DFT results

compound  space group  system  method  cell volume per atom [A^3/atom]
tetragonal BiGa2S4 (bismuth gallium sulfide)  No. 126  -  HSE06+D3  22.9
cubic Sc3Al5O12 (scandium aluminum oxide)  No. 230  -  PBE0  9.9
TiTaSi  Fddd  -  r2SCAN  15.8
hexagonal CaCdGe (calcium cadmium germanide)  No. 189  -  rev-vdW-DF2  22.8
Pb6Te5  C2/m  no spin  r²SCAN+rVV10  34.8
Zr3SiO8  I-42m  -  PBE0  10.6
CdZnTeS  R3m  -  r2SCAN  26.9
tetragonal SrFeO4 (strontium iron oxide)  No. 88  -  r2SCAN  13.7